{"formula": "MoNbBa₂N₅", "sg": "No. 36", "xc": "r2SCAN", "magnitude of the Mo quadrupole coupling constant [MHz]": 4.79, "highest Mo NQR frequency [MHz]": 1.37}
{"formula": "Au₂ScCa", "sg": "No. 123", "xc": "r2SCAN", "magnitude of the Sc quadrupole coupling constant [MHz]": 4.74, "highest Sc NQR frequency [MHz]": 1.02}
{"formula": "CuPt₈Pd₂", "sg": "No. 12", "xc": "r2SCAN", "magnitude of the Cu quadrupole coupling constant [MHz]": 7.61, "highest Cu NQR frequency [MHz]": 4.27}
{"formula": "YAgSeS", "sg": "Cmm2", "xc": "r2SCAN", "magnitude of the S quadrupole coupling constant [MHz]": 7.89, "highest S NQR frequency [MHz]": 4.05}